rev-vdW-DF2 predicts that N at a subsurface interstitial site of the Si/Ti-terminated Ti₅Si₃(0001) surface (2.1 N atoms/nm², lowest-energy site 2.15–4.3 Å below the surface) has a vibrational frequency of N in the fixed host (lowest of three modes) of 466 cm⁻¹, a vibrational frequency of N in the fixed host (middle of three modes) of 481 cm⁻¹ and a vibrational frequency of N in the fixed host (highest of three modes) of 487 cm⁻¹.
rev-vdW-DF2 gives atomic N on the Si-terminated hexagonal MoSi2(10-11) surface (7 N adatoms per cell (9.8 nm⁻²), the most weakly bound one in its preferred site while the rest remain adsorbed) (remark: the layer reconstructs the surface, and other reconstructions may be lower) a vibrational frequency of N in the fixed host (lowest of three modes) of 397 cm⁻¹, a vibrational frequency of N in the fixed host (middle of three modes) of 536 cm⁻¹ and a vibrational frequency of N in the fixed host (highest of three modes) of 714 cm⁻¹.
rev-vdW-DF2 gives subsurface interstitial N under the stepped Ru(10-15) surface (the most weakly bound atom of an adsorbed layer of 9.9 N atoms/nm² (10 per cell), with the others left on the surface, most stable site 2.15 to 4.3 Å deep) a vibrational frequency of N in the fixed host (lowest of three modes) of 451 cm⁻¹, a vibrational frequency of N in the fixed host (middle of three modes) of 489 cm⁻¹ and a vibrational frequency of N in the fixed host (highest of three modes) of 528 cm⁻¹.
rev-vdW-DF2 predicts that the transition state for diffusion of N into the Si/Ti-terminated C54-TiSi2(131) surface (axes a < b < c, the most weakly bound atom of an adsorbed layer of 5.4 N atoms/nm² (4 per cell), with the others left on the surface, between its most stable site on the surface and that up to 2.15 Å deep) has a vibrational frequency of N in the fixed host (lower of two modes across the path) of 451 cm⁻¹ and a vibrational frequency of N in the fixed host (higher of two modes across the path) of 664 cm⁻¹.
rev-vdW-DF2 gives subsurface interstitial N in stepped Rh(211) (nitrogen overlayer of 9.9 atoms/nm² (7 per cell), most loosely bound atom at its most stable interstitial site within a depth of 2.15 Å, others left adsorbed) (remark: a whole plane shifted sideways, so it may depend on the slab's size) a vibrational frequency of N in the fixed host (lowest of three modes) of 504 cm⁻¹, a vibrational frequency of N in the fixed host (middle of three modes) of 515 cm⁻¹ and a vibrational frequency of N in the fixed host (highest of three modes) of 660 cm⁻¹.
rev-vdW-DF2 predicts that atomic N on the Si-terminated NbSi2(10-12) surface (the most weakly bound atom of an adsorbed layer of 9.8 N atoms/nm² (10 per cell), with the others left on the surface, most stable site) (remark: the layer reconstructs the surface, and other reconstructions may be lower) has a vibrational frequency of N in the fixed host (lowest of three modes) of 354 cm⁻¹, a vibrational frequency of N in the fixed host (middle of three modes) of 444 cm⁻¹ and a vibrational frequency of N in the fixed host (highest of three modes) of 842 cm⁻¹.